Simulation summary

Calculations on v$_\text{Y}^{0}$ in tetragonal YRu$_2$Si$_2$ in I4/mmm (pure-element reservoirs, 25-atom supercell) with BLYP (remark: doubtful: it includes the strain energy of another functional's geometry) yield a defect formation energy of 3.62 eV.
Calculations on a (11$\bar{2}$0) slab of YAlO$_3$ (slab thickness of about 8 Å, indexed in the ordered cell, O atoms nearest the surface replaced with Se) with DFT (PBEsol) yield an electron affinity of 4.39 eV.
Calculations on rhombohedral InAlO$_3$ in R3c with SevenNet-0 (machine-learned potential) yield an elastic constant C44 of 71.95 GPa, a highest zone-centre vibration of the computed cell of 649.2 cm⁻¹, a Poisson's ratio (Hill average) of 0.284, a longitudinal speed of sound in a polycrystal of 6.722 km/s, a transverse speed of sound in a polycrystal of 3.692 km/s and an elastic Debye temperature of 558.4 K.
Calculations on cubic ZrB$_{12}$(001) in Fm$\bar{3}$m (11.1 Å thick film) with DFT (PBEsol) yield a work function of 5.31 eV.
With DFT (PBEsol), we obtain for a sheet of Al5GaSe3S3 (remark: doubtful) an electron affinity of 3.66 eV.
Calculations on rhombohedral LiCuHBr(11$\bar{2}$0) in R3m (7.5 Å thick film) with HSE03 yield a calculated band gap of 3.66 eV.
With PET-OMat-S (machine-learned potential), we obtain for In substituting for Ge in GeSiO4 in Cmmm (1 in 4) a substitution energy of 3.17 eV.
Calculations on monoclinic Cu$_2$InAlO$_4$ in P2/m with r2SCAN+D3(BJ) (remark: doubtful: it includes the strain energy of another functional's geometry) yield an energy of formation of -1.78 eV per atom.